Simulation summary

amorphous In-Ga-Zn oxide (In:Ga:Zn = 1:1:2), O atom (neighbours Zn at 1.96 Å (which has 4 O), Zn at 2.07 Å (4 O), In at 2.08 Å (5 O), In at 2.15 Å (5 O); 2.89 Å from the defect) at interstitial H (charge -1; as H on metal; nearest metals Ga at 1.6 Å, Zn at 2.1 Å, Zn at 3.0 Å, In at 3.2 Å and Zn at 3.3 Å) / DFT-r2SCAN (remark: such values missed their lab check; a learned potential made the glass; usually not the lowest form at this charge; includes a lasting rearrangement of the glass) / C_Q(¹⁷O): 2.66 MHz / ηQ: 0.23
In-doped wurtzite AlN with In on 8.33% of cation sites, confined to alternate (0001) planes, stress-free, Al44In4N48 cell, single domain / r2SCAN+rVV10 / clamped-ion piezoelectric constant e33: -0.48 C/m² / internal-strain contribution to the piezoelectric constant e33: 1.90 C/m² / frozen-ion elastic constant C33: 463 GPa
single Ru adatom on 1 ML pseudomorphic Nb/Ta(110) / transition-state theory on RPBE with r2SCAN+rVV10's prefactor (remark: not checked against measurements; the added element's arrangement is assumed) / surface-diffusion hop rate per path, lowest-barrier direction, 25 °C: 5100 s⁻¹ / surface-diffusion hop rate per path, lowest-barrier direction, 100 °C: 260000 s⁻¹ / surface-diffusion hop rate per path, lowest-barrier direction, 250 °C: 2.2e+07 s⁻¹ / surface-diffusion hop rate per path, lowest-barrier direction, 400 °C: 2.6e+08 s⁻¹
bare TiN(100) surface, MoO2Cl2 adsorbed on a full inhibitor layer of ethanol (bound by EtOH → C2H5O* + ½ H2; 6.7 per nm²), less one molecule per cell,, 1.78 nm² cell / r2SCAN+rVV10 (remark: not checked against measurements) / energy change on adsorption of the intact molecule (negative if bound): -4.07 eV
hafnon (HfSiO4), V_O–V_O center, charge -3, spin 1/2, about C1 symmetry, nucleus: Hf with 6 O at 2.19 to 2.68 Å and 1 Hf at 3.06 Å, with the most spin / DD-PBE0 on HSE06 geometries / N↑ − N↓ in the atom's Voronoi cell: 0.436 electrons
wurtzite GaN (P63mc), Br on N's site, charge +2, no free-carrier scattering, 1e20 defects/cm³ / PBEsol (partly with r2SCAN force constants) + T-matrix and Boltzmann transport (remark: the same calculation in r2SCAN missed its lab check on dopants that give free carriers; the defect's scattering is probably a little low) / mean defect-induced phonon scattering rate at 1 THz: 0.12 ns⁻¹ / mean defect-induced phonon scattering rate at 1.5 THz: 0.85 ns⁻¹ / mean defect-induced phonon scattering rate at 2 THz: 5.1 ns⁻¹ / mean defect-induced phonon scattering rate at 3 THz: 160 ns⁻¹ / mean defect-induced phonon scattering rate at 4 THz: 73 ns⁻¹ / mean defect-induced phonon scattering rate at 6 THz: 87 ns⁻¹
free-standing pentagonal PdSe2 ML with Pd on one Se site / DFT-HSE06 / favored charge state with the Fermi energy at the gap centre: 0.00 e / most positive stable charge state: 0.00 e / q_min (stable charge states): -1 e
product complex of the gas-phase reaction Hf(CH3)2Cp2 + SiH(OSiH3)3 → HfH(CH3)Cp2 + Si(CH3)(OSiH3)3, singlet; second reactant: a molecular model of a hydride; surface modeled: silica / ωB97X-D3(BJ) / distance between the Hf and C atoms whose bond is broken in the reaction: 4.37 Å / Mayer bond order of the reaction's scissile Hf–C bond: 0.00 / distance between the Si and H atoms whose bond is broken in the reaction: 3.02 Å / Mayer bond order of the reaction's scissile Si–H bond: 0.03 / r_Hf–H (bond formed during the reaction): 1.86 Å / MBO(Hf–H) for the bond formed during the reaction: 0.88
rock salt GaN with Mg on 25% of the cation sites and Hf on 25% of the cation sites, stress-free, one quasi-random Ga24Mg12Hf12N48 cell / HSE06 on r2SCAN+rVV10 geometries (remark: the same calculation in r2SCAN+rVV10 missed its lab check) / E − Ewz: 227.4 meV per formula unit
gas-phase dissociative electron attachment e⁻ + RhMeCl → RhMe + Cl⁻ / CCSD(T)//ωB97X-D3(BJ) (remark: not checked against measurements; a ground state's spin is unsure) / thermochemical threshold Eth(0 K): -0.21 eV
the reaction BH2F* → BH2* + F* on Mo(110) / rev-vdW-DF2 / stretched B-F bond length in the TS geometry (bond breaking): 1.97 Å / ν‡ (magnitude of the imaginary frequency, fixed slab): 358 cm-1 / q_Bader(ads) at the TS: -1.03 e / ZPVE correction to the forward barrier height: -0.05 eV
normal-density SiO2 continuous random network generated by bond switching, one H2 molecule, at one cell's lowest site, centred 3.06 Å from the nearest atom of the undisturbed glass, closest contact H to O 2.77 Å / rev-vdW-DF2 on r2SCAN+rVV10 geometries (remark: not checked against measurements; the glass is a bond-switching model) / energy of solution from the gas phase (negative if energetically favourable): -0.14 eV